First-principles data

We ran DD-PBE0 on HSE06 geometries on substitutional Na on the Ga site in GaN (charge +1, spin 3/2, about C3v symmetry, nucleus: Ga with 4 N at 1.91 to 1.96 Å, 3.35 Å from the atom with the most spin, mean of 3 alike) and found that its quadrupole coupling eQVzz/h of ⁶⁹Ga is -9.95 MHz and its net spin on the atom (in its Voronoi cell) is -0.003 electrons.